Task: estimate the r2SCAN with half a core hole result for an O atom (neighbours Ga at 1.89 Å (which has 4 O), Zn at 2.08 Å (4 O), In at 2.14 Å (6 O), In at 2.40 Å (6 O)) in amorphous In-Ga-Zn-O (In:Ga:Zn = 4:1:1) (pristine, quenched model 3, 1 eV broadening, energies calibrated against the measured ZnO peak) (remark: not checked against measurements; a learned potential made the glass).
Answer: oxygen K-edge photoabsorption cross section at peak 1 of 2 1.35 Mb and peak absorption cross section at the oxygen K edge (2nd peak out of 2) 0.73 Mb

Q: What does r2SCAN with a full core hole give for an O atom (neighbours Zn at 1.97 Å (which has 4 O), Zn at 2.04 Å (3 O), Zn at 2.07 Å (4 O), In at 2.13 Å (5 O); 2.78 Å from the defect) at an O vacancy (charge 0; the missing O was bonded to 1 Ga and 2 Zn; nearest metals Zn at 1.6 Å, Ga at 1.7 Å, Zn at 1.8 Å, Zn at 2.7 Å and Zn at 3.3 Å) in amorphous InGaZnO4 (1 eV broadening, energy scale calibrated to ZnO's measured peak) (remark: not checked against measurements; a learned potential made the glass)?
A: The oxygen K-edge photoabsorption cross section at peak 1 of 5 is 1.05 Mb, the peak absorption cross section at the oxygen K edge (2nd peak out of 5) is 1.05 Mb, the O K-edge XANES intensity at the top of peak 3 of 5 (as a cross section) is 0.86 Mb, the cross section at the 4th of 5 maxima in the O K-edge XANES is 0.44 Mb and the cross section at the 5th of 5 maxima in the O K-edge XANES is 0.43 Mb.

Q: What does r2SCAN with half a core hole give for an O atom (neighbours In at 2.02 Å (which has 5 O), In at 2.04 Å (5 O), In at 2.15 Å (4 O); 3.19 Å from the defect) at an O vacancy (charge 0; the missing O was bonded to 2 In and 1 Ga; nearest metals In at 1.7 Å, In at 1.8 Å, Ga at 2.2 Å, In at 3.6 Å and Zn at 3.8 Å) in amorphous In-Ga-Zn-O (In:Ga:Zn = 10:1:1) (broadening = 1 eV, energy calibrated to expt. ZnO peak) (remark: not checked against measurements; a learned potential made the glass; it may ionize in a larger cell)?
A: The oxygen K-edge photoabsorption cross section at peak 1 of 4 is 0.98 Mb, the peak absorption cross section at the oxygen K edge (2nd peak out of 4) is 0.67 Mb, the O K-edge XANES intensity at the top of peak 3 of 4 (as a cross section) is 0.83 Mb and the cross section at the 4th of 4 maxima in the O K-edge XANES is 0.48 Mb.

Task: estimate the r2SCAN with a full core hole result for an O atom (neighbours Ga at 1.91 Å (which has 4 O), Zn at 1.98 Å (4 O), Zn at 2.11 Å (4 O), In at 2.45 Å (6 O), Zn at 2.45 Å (4 O)) in amorphous In-Ga-Zn oxide (In:Ga:Zn = 1:1:2) (defect-free, quenched sample 3, rearranged to a lower form, 1 eV broadening, energy scale calibrated to ZnO's measured peak) (remark: not checked against measurements; a learned potential made the glass).
Answer: oxygen K-edge photoabsorption cross section at peak 1 of 2 1.06 Mb and peak absorption cross section at the oxygen K edge (2nd peak out of 2) 1.03 Mb

Q: What does r2SCAN with a full core hole give for an O atom (neighbours Ga at 1.87 Å (which has 5 O), Ga at 1.96 Å (5 O), Ga at 1.97 Å (5 O)) in amorphous Ga2O3 (defect-free, quenched sample 2, 1 eV broadening, energy scale calibrated to ZnO's measured peak) (remark: not checked against measurements; a learned potential made the glass)?
A: The oxygen K-edge photoabsorption cross section at peak 1 of 4 is 1.40 Mb, the peak absorption cross section at the oxygen K edge (2nd peak out of 4) is 0.76 Mb, the O K-edge XANES intensity at the top of peak 3 of 4 (as a cross section) is 0.79 Mb and the cross section at the 4th of 4 maxima in the O K-edge XANES is 0.49 Mb.

Task: estimate the r2SCAN with a full core hole result for an O atom (neighbours Zn at 1.88 Å (which has 4 O), Zn at 2.02 Å (5 O), Zn at 2.06 Å (4 O), In at 2.32 Å (4 O); 3.4 Å from the defect) at an O vacancy (charge 0; the missing O was bonded to 1 In and 3 Zn; nearest metals Zn at 1.7 Å, In at 1.9 Å, Zn at 1.9 Å, Zn at 2.2 Å and Zn at 3.0 Å) in amorphous In-Zn oxide (In:Zn = 1:3) (1 eV broadening, energy scale calibrated to ZnO's measured peak) (remark: not checked against measurements; a learned potential made the glass; it may ionize in a larger cell).
Answer: oxygen K-edge photoabsorption cross section at peak 1 of 4 0.79 Mb, peak absorption cross section at the oxygen K edge (2nd peak out of 4) 0.81 Mb, O K-edge XANES intensity at the top of peak 3 of 4 (as a cross section) 0.63 Mb and cross section at the 4th of 4 maxima in the O K-edge XANES 0.62 Mb

Task: estimate the r2SCAN with half a core hole result for an O atom (neighbours Ga at 1.85 Å (which has 5 O), Zn at 1.97 Å (4 O), Zn at 2.02 Å (4 O), In at 2.25 Å (4 O); 2.87 Å from the defect) at an O vacancy (charge 0; the missing O was bonded to 2 In and 1 Ga; nearest metals In at 1.5 Å, In at 1.6 Å, Ga at 2.9 Å, Ga at 3.1 Å and In at 3.4 Å) in amorphous In-Ga-Zn oxide (In:Ga:Zn = 3:1:2) (1 eV broadening, energy scale calibrated to ZnO's measured peak) (remark: not checked against measurements; a learned potential made the glass; it may ionize in a larger cell; includes a lasting rearrangement of the glass).
Answer: oxygen K-edge photoabsorption cross section at peak 1 of 3 1.07 Mb, peak absorption cross section at the oxygen K edge (2nd peak out of 3) 0.74 Mb and O K-edge XANES intensity at the top of peak 3 of 3 (as a cross section) 0.81 Mb

Q: What does LAK with a full core hole on r2SCAN geometries give for an O atom (neighbours Zn at 1.94 Å (which has 4 O), Zn at 1.97 Å (4 O), Zn at 2.13 Å (4 O), In at 2.13 Å (6 O)) in amorphous In-Ga-Zn oxide (In:Ga:Zn = 1:1:4) (defect-free, quenched sample 1, 1 eV broadening, energy scale calibrated to ZnO's measured peak) (remark: not checked against measurements; a learned potential made the glass)?
A: The oxygen K-edge photoabsorption cross section at peak 1 of 2 is 0.99 Mb and the peak absorption cross section at the oxygen K edge (2nd peak out of 2) is 0.87 Mb.

Task: estimate the r2SCAN with a full core hole result for an O atom (neighbours Ga at 1.87 Å (which has 5 O), Ga at 1.88 Å (5 O), In at 2.35 Å (6 O)) in amorphous In-Ga oxide (In:Ga = 3:1) (defect-free, quenched sample 1, 1 eV broadening, energy scale calibrated to ZnO's measured peak) (remark: not checked against measurements; a learned potential made the glass).
Answer: oxygen K-edge photoabsorption cross section at peak 1 of 4 1.05 Mb, peak absorption cross section at the oxygen K edge (2nd peak out of 4) 0.74 Mb, O K-edge XANES intensity at the top of peak 3 of 4 (as a cross section) 0.62 Mb and cross section at the 4th of 4 maxima in the O K-edge XANES 0.55 Mb

Task: estimate the r2SCAN with a full core hole result for an O atom (neighbours Zn at 1.94 Å (which has 4 O), In at 2.16 Å (6 O), In at 2.17 Å (6 O), In at 2.23 Å (6 O)) in amorphous In-Ga-Zn-O (In:Ga:Zn = 5:1:3) (pristine, quenched model 4, 1 eV broadening, energies calibrated against the measured ZnO peak) (remark: not checked against measurements; a learned potential made the glass).
Answer: oxygen K-edge photoabsorption cross section at peak 1 of 2 1.24 Mb and peak absorption cross section at the oxygen K edge (2nd peak out of 2) 1.03 Mb

Q: What does r2SCAN with half a core hole give for an O atom (of a hydroxyl; neighbours In at 2.24 Å (which has 5 O), In at 2.33 Å (6 O), In at 2.37 Å (6 O), Zn at 2.49 Å (5 O); H at 0.972 Å; 0.97 Å from the defect) at interstitial H (charge +1; as a hydroxyl; nearest metals Zn at 2.5 Å, In at 2.7 Å, Zn at 2.7 Å, In at 2.8 Å and Zn at 2.8 Å) in amorphous In-Ga-Zn oxide (In:Ga:Zn = 3:1:1) (1 eV broadening, energy scale calibrated to ZnO's measured peak) (remark: not checked against measurements; a learned potential made the glass)?
A: The oxygen K-edge photoabsorption cross section at peak 1 of 4 is 0.90 Mb, the peak absorption cross section at the oxygen K edge (2nd peak out of 4) is 1.14 Mb, the O K-edge XANES intensity at the top of peak 3 of 4 (as a cross section) is 1.07 Mb and the cross section at the 4th of 4 maxima in the O K-edge XANES is 0.53 Mb.

Task: estimate the r2SCAN with a full core hole result for an O atom (neighbours Ga at 1.96 Å (which has 4 O), In at 2.12 Å (5 O), Zn at 2.13 Å (4 O), In at 2.16 Å (5 O)) in amorphous In-Ga-Zn-O (In:Ga:Zn = 2:1:1) (pristine, quenched model 2, 1 eV broadening, energies calibrated against the measured ZnO peak) (remark: not checked against measurements; a learned potential made the glass).
Answer: oxygen K-edge photoabsorption cross section at peak 1 of 3 0.83 Mb, peak absorption cross section at the oxygen K edge (2nd peak out of 3) 1.06 Mb and O K-edge XANES intensity at the top of peak 3 of 3 (as a cross section) 0.41 Mb

Q: What does LAK with a full core hole on r2SCAN geometries give for an O atom (neighbours Ga at 1.81 Å (which has 4 O), Ga at 1.82 Å (4 O), Zn at 1.98 Å (4 O)) in amorphous In-Ga-Zn-O (In:Ga:Zn = 1:2:1) (pristine, quenched model 4, 1 eV broadening, energies calibrated against the measured ZnO peak) (remark: not checked against measurements; a learned potential made the glass)?
A: The O K-edge XAS cross section at the maximum of the sole peak is 1.24 Mb.

Q: What does r2SCAN with a full core hole give for an O atom (neighbours Zn at 1.95 Å (which has 4 O), Zn at 1.97 Å (5 O), In at 2.29 Å (6 O), In at 2.52 Å (5 O)) in amorphous In-Ga-Zn-O (In:Ga:Zn = 4:2:3) (pristine, quenched model 4, 1 eV broadening, energies calibrated against the measured ZnO peak) (remark: not checked against measurements; a learned potential made the glass)?
A: The oxygen K-edge photoabsorption cross section at peak 1 of 2 is 0.88 Mb and the peak absorption cross section at the oxygen K edge (2nd peak out of 2) is 0.90 Mb.

Q: What does LAK with a full core hole on r2SCAN geometries give for an O atom (neighbours Ga at 1.84 Å (which has 4 O), Ga at 1.86 Å (4 O), In at 2.16 Å (6 O)) in amorphous In-Ga-Zn-O (In:Ga:Zn = 1:3:2) (pristine, quenched model 4, 1 eV broadening, energies calibrated against the measured ZnO peak) (remark: not checked against measurements; a learned potential made the glass)?
A: The oxygen K-edge photoabsorption cross section at peak 1 of 4 is 1.06 Mb, the peak absorption cross section at the oxygen K edge (2nd peak out of 4) is 1.05 Mb, the O K-edge XANES intensity at the top of peak 3 of 4 (as a cross section) is 0.55 Mb and the cross section at the 4th of 4 maxima in the O K-edge XANES is 0.44 Mb.

Q: What does r2SCAN with half a core hole give for an O atom (neighbours Zn at 1.93 Å (which has 4 O), In at 2.18 Å (5 O), In at 2.21 Å (6 O), In at 2.30 Å (5 O)) in amorphous In-Zn mixed oxide with a molar In-to-Zn ratio of 1:1 (pristine, quenched model 1, 1 eV broadening, energies calibrated against the measured ZnO peak) (remark: not checked against measurements; a learned potential made the glass)?
A: The oxygen K-edge photoabsorption cross section at peak 1 of 4 is 1.31 Mb, the peak absorption cross section at the oxygen K edge (2nd peak out of 4) is 1.04 Mb, the O K-edge XANES intensity at the top of peak 3 of 4 (as a cross section) is 0.73 Mb and the cross section at the 4th of 4 maxima in the O K-edge XANES is 0.59 Mb.

Task: estimate the r2SCAN with a full core hole result for an O atom (of a hydroxyl; neighbours In at 2.22 Å (which has 5 O), In at 2.28 Å (6 O), In at 2.42 Å (5 O); H at 0.973 Å; 0.97 Å from the defect) at interstitial H (charge +1; as a hydroxyl; nearest metals In at 2.6 Å, In at 2.8 Å, In at 2.9 Å, In at 3.0 Å and Ga at 3.1 Å) in amorphous In-Ga-Zn-O (In:Ga:Zn = 2:2:1) (broadening = 1 eV, energy calibrated to expt. ZnO peak) (remark: not checked against measurements; a learned potential made the glass).
Answer: oxygen K-edge photoabsorption cross section at peak 1 of 3 1.35 Mb, peak absorption cross section at the oxygen K edge (2nd peak out of 3) 0.81 Mb and O K-edge XANES intensity at the top of peak 3 of 3 (as a cross section) 0.43 Mb

Q: What does r2SCAN with half a core hole give for an O atom (neighbours In at 2.07 Å (which has 5 O), In at 2.08 Å (6 O), In at 2.10 Å (5 O); 2.94 Å from the defect) at an O vacancy (charge +2; the missing O was bonded to 3 In; nearest metals In at 2.4 Å, In at 2.6 Å, In at 2.8 Å, In at 3.8 Å and In at 3.9 Å) in non-crystalline In2O3 (broadening = 1 eV, energy calibrated to expt. ZnO peak) (remark: not checked against measurements; a learned potential made the glass)?
A: The oxygen K-edge photoabsorption cross section at peak 1 of 4 is 0.97 Mb, the peak absorption cross section at the oxygen K edge (2nd peak out of 4) is 0.82 Mb, the O K-edge XANES intensity at the top of peak 3 of 4 (as a cross section) is 0.76 Mb and the cross section at the 4th of 4 maxima in the O K-edge XANES is 0.68 Mb.

Q: What does LAK with a full core hole on r2SCAN geometries give for an O atom (neighbours Ga at 1.97 Å (which has 5 O), Zn at 2.06 Å (5 O), In at 2.11 Å (5 O), In at 2.24 Å (6 O); 2.59 Å from the defect) at an O vacancy (charge 0; the missing O was bonded to 3 In and 1 Zn; nearest metals In at 1.5 Å, Zn at 1.8 Å, In at 2.3 Å, In at 2.9 Å and Zn at 3.3 Å) in amorphous In-Ga-Zn oxide (In:Ga:Zn = 5:1:6) (1 eV broadening, energy scale calibrated to ZnO's measured peak) (remark: not checked against measurements; a learned potential made the glass)?
A: The oxygen K-edge photoabsorption cross section at peak 1 of 2 is 1.03 Mb and the peak absorption cross section at the oxygen K edge (2nd peak out of 2) is 0.45 Mb.

Task: estimate the r2SCAN with half a core hole result for an O atom (neighbours Zn at 1.88 Å (which has 4 O), Zn at 1.94 Å (3 O), In at 2.11 Å (5 O), Zn at 2.41 Å (5 O); 3.21 Å from the defect) at an O vacancy (charge 0; the missing O was bonded to 1 Ga and 3 Zn; nearest metals Zn at 1.5 Å, Zn at 1.6 Å, Zn at 1.9 Å, Ga at 2.6 Å and Zn at 3.1 Å) in amorphous In-Ga-Zn oxide (In:Ga:Zn = 1:3:6) (1 eV broadening, energy scale calibrated to ZnO's measured peak) (remark: not checked against measurements; a learned potential made the glass; includes a lasting rearrangement of the glass).
Answer: oxygen K-edge photoabsorption cross section at peak 1 of 3 0.79 Mb, peak absorption cross section at the oxygen K edge (2nd peak out of 3) 1.16 Mb and O K-edge XANES intensity at the top of peak 3 of 3 (as a cross section) 0.80 Mb